Calculated properties

According to r²SCAN+rVV10, calcium telluride (100) deposited on neodymium oxide (0001) has a work of separation of 0.902 J/m², a shortest distance across of 2.23 Å and an interface dipole of 0.246 eV.

According to r²SCAN+rVV10, copper dialuminide (101) deposited on BiTi8O7(010) has a work of separation of 1.64 J/m², a shortest distance across of 2.76 Å and a contact potential of 1.43 eV.

At the r²SCAN+rVV10 level, indium phosphide (110) deposited on cubic germanium telluride (110) shows a work of separation of 0.851 J/m², a shortest distance across of 2.57 Å and an interface dipole of -0.174 eV.

According to r²SCAN+rVV10, Bi2GeTe4(0001) deposited on rhombohedral molybdenum disulfide (0001) has a work of separation of 0.280 J/m², a shortest distance across of 3.48 Å and an interface dipole of -0.125 eV.

According to r²SCAN+rVV10, praseodymium bromide (10-11) deposited on gallium arsenide (100), fit 4 has a work of separation of 0.270 J/m², a shortest distance across of 2.63 Å and an interface dipole of 0.105 eV.

According to r²SCAN+rVV10, R-3m RbLuO2(0001) on Fm-3m ThO2(111) has a work of separation of 0.193 J/m², a shortest distance across of 3.37 Å and an interface dipole of -0.304 eV.

According to r²SCAN+rVV10, tetragonal molybdenum dioxide (100) deposited on ruthenium diboride (110), fit 3 has a work of separation of 1.72 J/m², a shortest distance across of 1.40 Å and a contact potential of 0.881 eV.

At the r²SCAN+rVV10 level, α-W(110) deposited on ScPt(110) shows a work of separation of 3.70 J/m², a shortest distance across of 2.55 Å and a contact potential of 1.39 eV.

According to r²SCAN+rVV10, platinum(110) deposited on praseodymium dihydride (110), fit 2 has a work of separation of 3.89 J/m², a shortest distance across of 1.62 Å and a contact potential of 3.61 eV.

At the r²SCAN+rVV10 level, argon(111) deposited on hexagonal zinc sulfide (10-10) [4H polytype] shows a work of separation of 0.151 J/m², a shortest distance across of 3.20 Å and an interface dipole of -0.369 eV.

At the r²SCAN+rVV10 level, Bi4Se3(0001) deposited on silicon diselenide (100) (remark: this method failed a lab check: work of separation) shows a work of separation of 0.157 J/m².

At the r²SCAN+rVV10 level, R-3m KErTe2(0001) on R-3m RbTmO2(0001), fit 4 shows a work of separation of 1.05 J/m², a shortest distance across of 2.52 Å and an interface dipole of 1.13 eV.

According to r²SCAN+rVV10, palladium(110) deposited on NaInSe2(10-14) (remark: this method failed a lab check: work of separation) has a work of separation of 1.85 J/m².

According to r²SCAN+rVV10, niobium nitride (110) (rock salt type) covered by palladium(111) has a work of separation of 3.63 J/m², a work of adhesion (at most twice the metal's surface energy) of 3.63 J/m², a contact angle of 22.9 degrees and a spacing of 2.03 Å.

According to r²SCAN+rVV10, neodymium antimonide (100) deposited on tantalum tetratelluride (110) has a work of separation of 0.523 J/m², a shortest distance across of 2.93 Å and a contact potential of 0.0298 eV.

According to r²SCAN+rVV10, Sr2ZnN2(001) deposited on gallium arsenide (110) has a work of separation of 0.542 J/m², a shortest distance across of 3.12 Å and an interface dipole of -2.18 eV.